DFT results

rev-vdW-DF2 gives acetic acid adsorbed on bare IrO2(110) (coverage 0.83 per nm², intact) (remark: the thin slab distorts; at best metastable, as a reacted form is lower in r2SCAN+rVV10) a shortest bond from adsorbate O to surface Ir of 2.06 Å.